We ran DFT-r2SCAN on a (100)-oriented KScRu2O6 surface [Imm2, No. 44] (11.3 Å thick film) and found that its net moment is 0.40 μB per atom.
When a (100)-oriented NiNbO4 surface [C2/m, No. 12] (11.4 Å thick film) is calculated with DFT-r2SCAN, the net moment is 0.17 μB per atom.
When Fe3Al [Immm, No. 71] is calculated with DFT-PBEsol, the net moment is 1.44 μB per atom. Experiment gives Fe3Al (Fm-3m) a saturation moment per atom of 1.3 μB.
When Mn2Co2Ni5 [C2/m, No. 12] is calculated with DFT-r2SCAN, the net moment is 1.61 μB per atom.
When Ba3Zn2NiO6 [C2, No. 5] is calculated with DFT (LDA), the net moment is 0.17 μB per atom.
We ran DFT-r2SCAN on a (11-20)-oriented Ru2CoAg surface [P3m1, No. 156] (4.0 Å thick film) and found that its net moment is 0.80 μB per atom.
We ran DFT (LDA) on a (001)-oriented Mg4Co surface [C2/c, No. 15] (3.9 Å thick film) and found that its net moment is 0.17 μB per atom.
When UPtIn [P-62m, No. 189] is calculated with DFT-PBEsol, the net moment is 0.72 μB per atom. In the lab, it shows a saturation moment per atom of 0.0833 μB (Fe2P type, polycrystal, 4.2 K, spontaneous moment).
We ran DFT-PBEsol on a (100)-oriented film of SrIrNiSb2 (~11 Å thick, indexed on the ordered crystal's axes, outermost Ir replaced by Co) and found that its net moment is 0.06 μB per atom.
We ran DFT-r2SCAN on Co8Al3Si5 [P1, No. 1] and found that its net moment is 0.30 μB per atom.
When a (100)-oriented ZrTiSn surface [I4/mmm, No. 139] (7.9 Å thick film) is calculated with DFT-HSE06 (remark: doubtful), the net moment is 0.52 μB per atom.
When Cu3Co2Pt4 [C2/m, No. 12] is calculated with DFT-PBEsol, the net moment is 0.53 μB per atom.
When a (001)-oriented Ca2FeN2 surface [C2/m, No. 12] (11.2 Å thick film) is calculated with DFT-r2SCAN (remark: not the ground state), the net moment is 0.40 μB per atom.
When a (100)-oriented Fe2PtNi surface [I-4m2, No. 119] (3.7 Å thick film) is calculated with DFT-HSE06, the net moment is 2.05 μB per atom.
When the (100) surface of NiAg2Cu4 [I4mm] (4.1 Å film) is calculated with DFT-HSE06, the net moment is 0.10 μB per atom.
We ran AM05 on MoSe2 [Pa-3, No. 205] and found that its net moment is 0.65 μB per atom.